First-principles data

(V_N + H) near the interface of GaN(0001) with overlying Al$_{2}$O$_{3}$, 0.9 Å inside GaN from interface 2, Al$_{2}$O$_{3}$/GaN on the (000-1) N face by HISS (remark: one site in one model; shallow levels aren't counted; the passivant doesn't stay bonded at the defect) → charge state with minimum formation energy at the GaN VBM 4 e, stable charge state for the Fermi level at the GaN conduction band minimum 0.00 e
V_N–2H complex near the interface of SiO$_{2}$ on the polar GaN faces, 1.3 Å inside GaN from interface 1, SiO$_{2}$/GaN on the (0001) Ga face by TASK (remark: one site in one model; shallow levels aren't counted; the passivant doesn't stay bonded at the defect; the defect moves or rebonds away from this site; includes a wider rearrangement of the stack; its depth differs with its charge) → charge state with minimum formation energy at the GaN VBM 5 e, stable charge state for the Fermi level at the GaN conduction band minimum -1 e
N vacancy near the interface of Si$_{3}$N$_{4}$ on polar GaN surfaces, Si$_{3}$N$_{4}$/GaN interface #1 (Ga-polar, (0001)), 1.2 Å on the amorphous Si$_{3}$N$_{4}$ side by r²SCAN (remark: one site in one model; shallow levels aren't counted) → charge state with minimum formation energy at the GaN VBM 3 e, stable charge state for the Fermi level at the GaN conduction band minimum -1 e
O interstitial near where HfO$_{2}$ meets the (0001) face of GaN, GaN(000-1) N-face/amorphous HfO$_{2}$, interface 2, 4.4 Å into the HfO$_{2}$, bonds to 3 Hf + 1 O (q = 0), to 4 Hf (q = -2) by HISS (remark: one site in one model; shallow levels aren't counted; includes a wider rearrangement of the stack) → charge state with minimum formation energy at the GaN VBM 0.00 e, stable charge state for the Fermi level at the GaN conduction band minimum -2 e
near-interface H_i at the GaN(0001)/pseudomorphic Al$_{0.5}$Ga$_{0.5}$N interface, defect 2.7 Å deep in GaN from interface 1, gallium face (0001) in contact with Al$_{0.5}$Ga$_{0.5}$N, attached to 1 N when its charge is +1 and 3 Ga when it is -1 by r²SCAN (remark: one site in one model; shallow levels aren't counted; its depth differs with its charge) → charge state with minimum formation energy at the GaN VBM 1 e, stable charge state for the Fermi level at the GaN conduction band minimum -1 e
C substituting for N near the pseudomorphic Al$_{0.25}$Ga$_{0.75}$N/GaN(0001) interface, 3.6 Å into the Al0.25Ga0.75N from interface 1, the Ga face, (0001), of GaN against Al0.25Ga0.75N by TASK (remark: one site in one model; shallow levels aren't counted) → charge state with minimum formation energy at the GaN VBM 0.00 e, stable charge state for the Fermi level at the GaN conduction band minimum -1 e